Q: What does HSE06 give for a Cl_i center in a-O75W25 (remark: this method missed its lab check; a learned potential made the glass; only 3 of 6 sites gave a value)?
A: The std. dev. over sites, vertical level vs. VBM, -1 → 0 is 0.08 eV.